Calculated properties

At the r2SCAN+rVV10 level, the etch step (*Si)2(*SiH)Si(NH2) + HF(g) + H2O(g) → (*Si)(*SiH)SiF(NH2) + *SiH + H2O(g) (HF breaking the Si-Si back bond, with H2O as the proton's relay) on Si(100)-(2×1), with one NH2 and one H on each dimer, and every NH2 on the same side of the row (1.18 nm² cell) shows a Si-F distance at the transition state (a bond that the reaction forms) of 3.00 Å, a O-H distance at the transition state (a bond that the reaction forms) of 1.10 Å, a Si-H distance at the transition state (a bond that the reaction forms) of 1.69 Å, a fluorine–hydrogen separation in the transition state for the bond that breaks of 1.28 Å, an oxygen–hydrogen separation in the transition state for the bond that breaks of 1.57 Å and a scissile Si–Si bond length in the transition-state geometry of 2.72 Å.